Simulation summary

We ran DFT-HSE06 on C interstitial defect in the vicinity of the nitrided SiO2/4H-SiC{0001} polar-face interface (0.6 Å into the amorphous SiO2 from interface 2, the C face, (000-1), of 4H-SiC against nitrided SiO2, bonded to 2 C at charge +2, bonded to 1 C + 3 Si at charge -2) (remark: one site in one model; one charge is only metastable; includes a wider rearrangement of the stack; the defect moves or rebonds away from this site; not converged with the cell's size; its depth differs with its charge; this method missed its lab check) and found that its trap energy ET − EV for the +2/+1 transition, with EV of 4H-SiC is -1.42 eV, its thermodynamic charge-transition level ε(+2/+1) below the conduction-band minimum of 4H-SiC is 4.56 eV, its E(+2/+1) − EV, with EV of amorphous SiO2 is 0.86 eV and its Ec − E(+2/+1), amorphous SiO2 is 6.61 eV.

When the Si-for-C substitution in the near-interface region of the Al2O3/4H-SiC(0001) stack (5.8 Å into 4H-SiC from interface 2 (C face, (000-1), 4H-SiC/Al2O3), site bonded to 4 Si) is calculated with TASK (remark: one site in one model; one charge is only metastable; the same calculation in HSE06 missed its lab check), the trap energy ET − EV for the +2/+1 transition, with EV of 4H-SiC is -0.41 eV.